Calculated properties

MoO2F on Mo(111) by optB88-vdW//rev-vdW-DF2 (remark: the same calculation in rev-vdW-DF2 missed its lab check) → adsorption energy (negative if bound) -6.58 eV, formation energy (against Mo(s), HF(g), H2O(g) and H2(g)) -5.05 eV
thermal ALD of iridium from (1,3-butadiene)(cyclopentadienyl)iridium and CH3CH2OH on Ir(111), doses: 10 Pa for 2 s then 100 Pa for 10 s, with 5 s purges by a mean-field microkinetic model on RPBE//rev-vdW-DF2 (worse than guessing on published processes) (remark: this model missed its lab check; the model has no sink for the precursor's carbon, so any that stays limits growth; no growth of Ir; that may be false, as this functional puts deposition too far uphill) → net Ir growth per cycle (100 °C) 0.00 atoms/nm², net Ir growth per cycle (200 °C) 0.00 atoms/nm², net Ir growth per cycle (300 °C) 0.00 atoms/nm², net Ir growth per cycle (400 °C) 0.00 atoms/nm²
single Br-for-Al substitution 2.1 Å under the mixed Al–Ru termination of RuAl(110) by rev-vdW-DF2 (remark: this method missed its lab check on pure metals) → substitution energy (Br taken from gaseous HBr minus ½ H2, Al returned to solid Al) 4.22 eV, segregation energy (from the like site 4.2 Å deep, negative if this site is favored) -0.05 eV
polar orthorhombic (Pca21) HfO2 with Ba on 3.12% of the cation sites and compensating vacancies on 1.56% of the O sites, (001) film at -2% biaxial strain, one quasi-random Hf31BaO63 cell, single domain, axis 1 the long one and 3 along the polarization as counted from fluorite by r2SCAN meta-GGA (remark: not checked against measurements) → piezoelectric constant d33,f of a clamped film (along its normal) -1.72 pm/V
an isolated pair of neutral F and Cd atoms, lowest electronic state found, relative to the separate atoms by scalar-relativistic Hartree-Fock (remark: not checked against measurements) → interaction energy (1.8 Å apart) -1.177 eV
zinc blende InP, P vacancy, +2 charge state, S = 1/2, near-C3v symmetry by PBEsol on HSE06 geometries (remark: this charge is never the stable one) → net spin on all the In atoms 0.69 electrons, net spin on all the P atoms 0.31 electrons
(11-20)-cut slab of B4 (wurtzite, P63mc) AlN with 10 cationic layers and vacuum on both sides, double-sided HF adsorption, 1 per side per 27 Å² cell by one-shot HSE06 on r²SCAN+rVV10 orbitals and geometries (remark: not checked against measurements; sensitive to the arrangement of H; the k-mesh can miss a band edge) → electron affinity (from the bulk band edge, mean of both faces) 2.27 eV
amorphous HfO2 with 6.7×10¹⁴ OH/cm², inhibitor layer of bis(dimethylamino)dimethylsilane (bound by SiMe2(NMe2)2 + H* → SiC4H12N* + C2H7N), surface cell area 1.19 nm² by HSE06-D3(BJ)//r²SCAN+rVV10 (remark: r2SCAN+rVV10 missed its lab check on layers' densities and losses; one patch of a glass that a learned potential made; sensitive to the site; the full layer is bonded otherwise than a lone molecule) → saturation coverage (until sites run out or further molecules gain over 0.6 eV less than the first) 1.7 molecules per nm²
amorphous SiO2 after drying, with 1.4 free OH/nm² and exposed, strained Si centers, N atom (in C4H13N2Si; bonded to 2 C and Si; one of 2 alike) of reacted SiH(NMe2)3 (split into C4H13N2Si (on O) and C2H6N (on Si)), coverage 0.69 × 10¹⁴ cm⁻² by r²SCAN on r²SCAN+rVV10 geometries (remark: one small patch, and a learned potential made the glass; the surface is metastable, as it has a lower form; other products may be lower) → Bader charge of N (ground state) -1.57 e, Bader charge of N (with the core hole, counting its charge) -1.34 e, adsorbate's gain of Bader electrons with the core hole (which overstates the charge transfer) 0.10, range of the initial-state N 1s shifts over the like atoms (highest less lowest) 0.32 eV
interstitial O atom in the vicinity of the a-HfO2/a-In3GaZn2O8 interface, 1.8 Å into the amorphous In3GaZn2O8 from interface 1, bonded to 1 Hf + 1 In + 1 O at charge +2, bonded to 2 Hf + 1 Zn at charge -2 by HSE06 hybrid DFT (remark: one site in one model; its depth differs with its charge) → net spin moment (charge state +1) 1 μB, length of the O atom's shortest bond, to O (charge state +1) 1.309 Å, intrinsic atomic orbital (IAO) charge of the O atom (charge state +1) -0.21 e, largest Hirshfeld spin of one atom, on O (charge state +1) 0.49 μB
the reaction CNH2* → CNH* + H* on Ni/Si-terminated NiSi(010) (axes b < a < c) by rev-vdW-DF2 (remark: not checked against measurements) → reaction energy (each species adsorbed separately) 0.15 eV
initially bare wurtzite ZnO(10-10) after replacing 8.9 O per nm² by 2 F apiece, reaction O(surface) + F2(g) → 2 F(surface) + 1/2 O2(g), 1.34 nm² supercell by HSE06//r²SCAN+rVV10 (remark: not checked against measurements) → mean reaction energy (from zero up to this coverage) -4.58 eV
amorphous indium gallium oxide with an atomic In:Ga ratio of 2:1, O atom (of a hydroxyl; neighbours Ga at 1.95 Å (which has 5 O), Ga at 2.03 Å (6 O), In at 2.32 Å (5 O); H at 0.994 Å; 0.99 Å from the defect) at interstitial H (charge +1; as a hydroxyl; nearest metals Ga at 2.5 Å, Ga at 2.6 Å, Ga at 2.6 Å, In at 2.8 Å and In at 2.9 Å) by LAK on r²SCAN geometries (remark: such values missed their lab check; a learned potential made the glass) → quadrupole coupling C_Q of ¹⁷O -5.39 MHz, field-gradient asymmetry η 0.75
electron-induced cleavage of a free CuCl(N2) molecule into neutral CuCl, the N2⁺ fragment ion and 2 outgoing electrons by PBE0-D3(BJ)//ωB97X-D3(BJ) (remark: not checked against measurements) → thermochemical threshold energy at 0 K 16.84 eV
an O vacancy near the interface of SiO2 on Si0.75Ge0.25(110) strained to Si, 2.6 Å into the amorphous SiO2 from interface 2, at a site bonded to 2 Si, Fermi level at the VBM of Si0.75Ge0.25, against O2 molecules by r2SCAN meta-GGA (remark: one site in one model; not checked against measurements) → formation energy (charge 0) 5.23 eV
single interstitial Al atom in a-AlN, in charge state +3, EF = (E_VBM + E_CBM)/2, averaged over the most favourable site per cell by DD-PBE0 on r²SCAN geometries (remark: not checked against measurements; a learned potential made the glass) → solution energy (against a free Al atom) -3.93 eV